Calculated properties

monoclinic CuAgTlBr3 [P21/m, No. 11] was studied in r²SCAN+rVV10, where its m*_DOS (electrons) equals 0.48 m₀, its electron effective density of states (Nc) at room temperature equals 8.3e+18 cm⁻³, its spacing of the two lowest CBs equals 0.63 eV, its hole effective mass mh* equals 5.4 m₀, its hole DOS effective mass equals 8.9 m₀ and its effective density of states at the valence band edge at room temperature equals 6.6e+20 cm⁻³.
Within r²SCAN, monoclinic IrCa3SrO6 [C2, No. 5] is found to have a m*_DOS (electrons) of 12 m₀, an electron effective density of states (Nc) at room temperature of 1e+21 cm⁻³, an energy separation to the next conduction band of the same spin of 0.00 eV, a hole effective mass mh* of 5.4 m₀, a hole DOS effective mass of 8.2 m₀ and an effective density of states at the valence band edge at room temperature of 5.8e+20 cm⁻³.
Within r²SCAN+rVV10, C9H9BrO3 [P21] is found to have a m*_DOS (electrons) of 4.5 m₀, an electron effective density of states (Nc) at room temperature of 2.4e+20 cm⁻³, a spacing of the two lowest CBs of 0.01 eV, a hole effective mass mh* of 4.6 m₀, a hole DOS effective mass of 11 m₀ and an effective density of states at the valence band edge at room temperature of 9.5e+20 cm⁻³.
Within r²SCAN, monoclinic cesium sodium hexacyanoferrate(III) (Cs2NaFe(CN)6) [P21/c, No. 14] is found to have a m*_DOS (electrons) of 8.7 m₀, an electron effective density of states (Nc) at room temperature of 6.5e+20 cm⁻³, an energy separation to the next conduction band of the same spin of 0.00 eV, a spin splitting between the conduction band edges of 3.21 eV, a hole effective mass mh* of 18 m₀ and a hole DOS effective mass of 9.3 m₀.